LiSbTe2 (R-3m); r2SCAN+D3(BJ); hole mass (harmonic mean over directions) 0.591 m_e